Calculated properties

Compound, Case, Theory, Remark, Reaction energy (electronic) [eV], ΔG at 200 °C with each gas at 1 bar [eV], ΔG at 300 °C with each gas at 1 bar [eV], ΔG at 400 °C with each gas at 1 bar [eV]
reaction ScCp3(g) + SiH3CH3(g) → ScSi(s) + 43/14 CpH(g) + 9/14 CH4(g), -, RPBE//rev-vdW-DF2, "this method missed its lab check, putting depositions too far uphill", 0.95, -0.22, -0.48, -0.72
"Ti(N(CH3)2)4 + 2 SiH4 → TiSi2 + 2 HN(CH3)2 + 2 CH3NCH2 + 4 H2, with TiSi2 as the solid and all other species gaseous", -, rev-vdW-DF2, "this method missed its lab check, putting depositions too far uphill", 2.11, -1.19, -1.82, -2.46
reaction 4 Ti(CH3)Cl3(g) + 3/2 (CH3)2NNH2(g) → TiN(s) + 3 TiCl4(g) + 1/2 HN(CH3)2(g) + CH3NCH2(g) + 2 CH3(g) + 2 CH4(g) + 1/2 NH3(g), -, rev-vdW-DF2, "this method missed its lab check, putting depositions too far uphill", -1.77, -3.94, -4.33, -4.72
reaction W(C6H6)2(g) + 12 O3(g) → W(s) + C6H6(g) + 6 CO2(g) + 3 H2(g) + 12 O2(g), -, rev-vdW-DF2, "this method missed its lab check, putting depositions too far uphill", -41.81, -48.07, -49.32, -50.55
reaction MoCp2Cl2(g) + 2 CH3CH2OH(g) → Mo(s) + 2 CpH(g) + 2 CH3CHO(g) + 2 HCl(g), -, rev-vdW-DF2, "this method missed its lab check, putting depositions too far uphill", 2.97, 0.17, -0.32, -0.80
reaction Zr(CH3O)(MeCp)2(CH3)(g) + 2 SiH3N(CH3)2(g) → ZrSi2(s) + MeCpH(g) + cyclo[C(CH2)CHCHCHCH](g) + 2 CH3NCH2(g) + 1/2 C2H4(g) + HCHO(g) + 5 H2(g), MeCpH: 1-methylcyclopentadiene, optB88-vdW//rev-vdW-DF2, "this method missed its lab check, putting depositions too far uphill", 7.53, 1.95, 0.97, -0.01
reaction Ni(acac)2(g) + 6 HCOOH(g) → Ni(s) + 16 CO(g) + 13 H2(g), acac: acetylacetonate, rev-vdW-DF2, "this method missed its lab check, putting depositions too far uphill", 21.07, 2.87, -0.19, -3.26
reaction Ru(acac)2(CO)2(g) + 5 O2(g) → Ru(s) + 4 CO2(g) + 8 CO(g) + 7 H2(g), acac: acetylacetonate, optB88-vdW//rev-vdW-DF2, "this method missed its lab check, putting depositions too far uphill", -9.09, -19.42, -21.20, -22.99
reaction Co(iPr-amd)2(g) + 17/10 SiH4(g) → Co(s) + 17/10 SiH3N(C(CH3)(NCH(CH3)2))(CH(CH3)2)(g) + 1/4 CH3CH2CH3(g) + 3/5 HCN(g) + 21/20 CH4(g), "iPr-amd: N,N'-diisopropylacetamidinate", RPBE//rev-vdW-DF2, "this method missed its lab check, putting depositions too far uphill", -1.99, -2.75, -2.92, -3.09
reaction 2 MoOCl4(g) + 2/3 Si3H8(g) → MoSi2(s) + MoO2Cl2(g) + 3 Cl2(g) + 8/3 H2(g), -, r2SCAN+rVV10//rev-vdW-DF2, "this method missed its lab check, putting depositions too far uphill", 4.86, 2.57, 2.14, 1.70